Calculated properties

ceria (cerium dioxide) (space group Fm-3m), iridium-for-cerium substitution by r2SCAN (remark: this charge state isn't settled) → minimum Ir–O interatomic distance in charge state +3 1.85 Å, displacement of Ir from the lattice site in charge state +3 0.28 Å, minimum Ir–O interatomic distance in charge state +2 1.94 Å, displacement of Ir from the lattice site in charge state +2 0.22 Å, minimum Ir–O interatomic distance in charge state 0 2.09 Å, displacement of Ir from the lattice site in charge state 0 0.01 Å